Ta2RhPt (P4/mmm) by r2SCAN => ⟨q_Bader⟩(Ta) 1.13 e, ⟨q_Bader⟩(Rh) -0.84 e, ⟨q_Bader⟩(Pt) -1.42 e
Rh-W-In compound Rh2WIn (P4/mmm) by r2SCAN => ⟨q_Bader⟩(Rh) -0.67 e, ⟨q_Bader⟩(W) 0.84 e, ⟨q_Bader⟩(In) 0.51 e
NaCeTeS (R3m) by r2SCAN+rVV10 => ⟨q_Bader⟩(Na) 0.86 e, ⟨q_Bader⟩(Ce) 1.78 e, ⟨q_Bader⟩(Te) -1.25 e, ⟨q_Bader⟩(S) -1.39 e
Cu3B7O13Cl (F-43c) by r2SCAN+U => ⟨q_Bader⟩(Cu) 1.32 e, ⟨q_Bader⟩(B) 2.43 e, ⟨q_Bader⟩(O) -1.56 e, ⟨q_Bader⟩(Cl) -0.75 e
Sr-Ag-Ga compound Sr2Ag5Ga4 (Fmmm) by r2SCAN => ⟨q_Bader⟩(Sr) 1.41 e, ⟨q_Bader⟩(Ag) -0.49 e, ⟨q_Bader⟩(Ga) -0.09 e
lanthanum silver indium selenide La2AgInSe5 (Cmc21) by r2SCAN+rVV10 => ⟨q_Bader⟩(Ag) 0.32 e, ⟨q_Bader⟩(La) 1.86 e, ⟨q_Bader⟩(In) 1.16 e, ⟨q_Bader⟩(Se) -1.04 e
Li-Mg-In compound Li2MgIn (Fm-3m) by r2SCAN => ⟨q_Bader⟩(Li) 0.83 e, ⟨q_Bader⟩(Mg) 0.99 e, ⟨q_Bader⟩(In) -2.66 e
Ac2SeF4 (R-3m) by r2SCAN => ⟨q_Bader⟩(Ac) 2.37 e, ⟨q_Bader⟩(Se) -1.38 e, ⟨q_Bader⟩(F) -0.84 e
(H3O)UO2(HSeO3)(SeO4) (P21/c) by r2SCAN+rVV10 => ⟨q_Bader⟩(U) 3.12 e, ⟨q_Bader⟩(H) 0.66 e, ⟨q_Bader⟩(Se) 2.55 e, ⟨q_Bader⟩(O) -1.09 e
YSc2Fe (P21/m) by r2SCAN => ⟨q_Bader⟩(Y) 1.16 e, ⟨q_Bader⟩(Sc) 0.89 e, ⟨q_Bader⟩(Fe) -2.95 e
lanthanum silver telluride La6AgTe8 (R-3) by r2SCAN+rVV10 => ⟨q_Bader⟩(Ag) 0.18 e, ⟨q_Bader⟩(La) 1.57 e, ⟨q_Bader⟩(Te) -1.20 e
Nb-Co-Ni compound Nb2CoNi3 (P63/mmc) by r2SCAN => ⟨q_Bader⟩(Nb) 0.97 e, ⟨q_Bader⟩(Co) -0.37 e, ⟨q_Bader⟩(Ni) -0.53 e